{"formula": "tetragonal Ag2BiIF4(001) slab", "sg": "P4/mmm, #123", "xc": "r2SCAN", "remark": "may be polar", "surface energy [J/m²]": 0.90}
{"formula": "BaPbGaTaO6", "sg": "F-43m", "case": "(110) surface", "xc": "r2SCAN", "surface energy [J/m²]": 1.04}
{"formula": "cubic barium monoxide(331) slab", "sg": "F-43m, #216", "xc": "r2SCAN", "remark": "may be polar", "surface energy [J/m²]": 0.69}
{"formula": "orthorhombic HfTaFeCoAs2(100) slab", "sg": "Pmn2_1, #31", "case": "without spin polarization", "xc": "r2SCAN", "surface energy [J/m²]": 2.24}
{"formula": "orthorhombic ErRh3Be2(110) slab", "sg": "Imma, #74", "xc": "PBEsol", "surface energy [J/m²]": 2.21}
{"formula": "tetragonal V3RuSi8(113) slab", "sg": "P4/mmm, #123", "xc": "LDA", "surface energy [J/m²]": 2.28}
{"formula": "monoclinic TiVO4(010) slab", "sg": "C2/m, #12", "xc": "r2SCAN+U+rVV10", "surface energy [J/m²]": 1.01}
{"formula": "orthorhombic Ta2FeIrGeSb(011) slab", "sg": "Pmn2_1, #31", "case": "without spin polarization", "xc": "r2SCAN+rVV10", "remark": "may be polar", "surface energy [J/m²]": 2.63}
{"formula": "inverse spinel NFO(121) slab", "sg": "Imma, #74", "xc": "r2SCAN", "remark": "may be polar", "surface energy [J/m²]": 1.53}
{"formula": "NiCu6Ge", "sg": "P4/mmm", "case": "(001) surface, no spin", "xc": "r2SCAN", "surface energy [J/m²]": 1.41}
{"formula": "trigonal Ni2ZnSn2(11-20) slab", "sg": "P-3m1, #164", "case": "without spin polarization", "xc": "r2SCAN", "surface energy [J/m²]": 0.89}
{"formula": "hexagonal Mg3Zr2Bi3(11-20) slab", "sg": "P6_3/mcm, #193", "xc": "r2SCAN+rVV10", "surface energy [J/m²]": 0.50}
{"formula": "layered hexagonal MgMoN2(10-13) slab", "xc": "r2SCAN", "surface energy [J/m²]": 2.86}
{"formula": "monoclinic Ag20Bi3TcOF31(110) slab", "sg": "Cm, #8", "xc": "r2SCAN", "surface energy [J/m²]": 0.36}
{"formula": "monoclinic Ni6V2O9(10-3) slab", "sg": "C2/m, #12", "xc": "r2SCAN", "surface energy [J/m²]": 1.11}
{"formula": "tetragonal Cu2SeS(101) slab", "sg": "I-42d, #122", "xc": "PBEsol", "surface energy [J/m²]": 0.47}